DFT results

rhombohedral HfNb in R-3m, No. 166 | PBE | lattice constant a: 3.078 Å | lattice constant c: 14.91 Å | density: 11.05 g/cm³ | mean distance to the nearest neighbour: 3.055 Å | shortest distance from Nb to another atom: 3.055 Å
trigonal AuCu<sub>2</sub> in P-3m1, No. 164, -1% [0001] uniaxial strain | EAM (force field) | lowest optical phonon at the zone centre (negative if imaginary): 82.01 cm⁻¹
alpha-N<sub>4</sub>Si<sub>3</sub>, under biaxial strain of +1% in the (0001) plane, other dimensions fixed | PBE | mean distance to the nearest neighbour: 1.749 Å | shortest distance from N to its first shell of neighbours: 1.742 Å | longest distance from N to its first shell of neighbours: 1.770 Å
β-cristobalite O<sub>2</sub>Si in Fd-3m, No. 227, under an applied pressure of 1.5 GPa | PBE | mean electron effective mass: 0.59 electron masses [experiment: O2Si (amorphous): electron mass = 0.5 m_e (film, tunnelling effective mass, thermally grown thin oxide, Fowler-Nordheim tunnelling)]
tetragonal Hf<sub>2</sub>O<sub>6</sub>SnSr in P4/mmm, No. 123, under an applied pressure of 12 GPa | PBE | computed band gap: 3.1 eV
rhombohedral HfLi<sub>2</sub>MoO<sub>6</sub> in R3, No. 146 | HSE06@PBE | computed band gap: 4.3 eV
tetragonal FeO<sub>2</sub>Sr in P4/mmm, No. 123 | PBEsol | density of states within about 0.2 eV of the Fermi level: 0.468 states/eV per atom | mean Fermi velocity: 3.565 10⁵ m/s | spin polarisation near the Fermi level: -61.83 % | shear modulus (Hill average): 78.53 GPa | Young's modulus (Hill average): 191.7 GPa | elastic constant C11: 255.9 GPa
orthorhombic BaHfO<sub>6</sub>PbZr in Pmmm, No. 47 | MACE-MPA-0 (machine-learned potential) | formation energy: -3.0 eV per atom
trigonal BGa<sub>2</sub>P<sub>3</sub> in P3m1, No. 156, under an applied pressure of 1.5 GPa | PBE | volume: 17 Å³ per atom
trigonal Ge<sub>2</sub>PtZn in P-3m1, No. 164 | PBE | density of states at the Fermi level: 0.414 states/eV per atom | mean Fermi velocity: 7.588 10⁵ m/s
orthorhombic AlLiO<sub>6</sub>Sn<sub>2</sub> in Pmm2, No. 25 | rigid-ion Morse (force field) | lowest optical phonon at the zone centre (negative if imaginary): -293.3 cm⁻¹
rhombohedral CuNi<sub>3</sub> in R-3m, No. 166 | PBE | volume: 11 Å³ per atom